[r2SCAN+rVV10] bare (110)-oriented molybdenum surface, surface Mo atom (bonded to 10 Mo, and to C of the adsorbate; 0.1 Å above the adsorbate-free surface's top heavy atom) beside intact adsorbed MeCHO, surface coverage 0.89 nm⁻²: shortest Mo-Mo bond distance = 2.66 Å, max. Mo-Mo bond distance = 3.17 Å, Mo–C bond length to the adsorbate = 2.47 Å